[PBEsol+D3(BJ)-ATM] ZrTiO4 (zirconium titanate) (I-4m2, no. 119), -1% isotropic strain within the (001) plane: orientationally averaged effective hole mass (harmonic average) = 2.842 m_0, strain energy = 2.116 meV atom⁻¹, average in-plane stress (tensile positive) = -2.681 GPa
[PBE] GeSiN2O (P21), +2% biaxial strain in the (100) plane: lattice strain perpendicular to the (100) planes = -1.157 %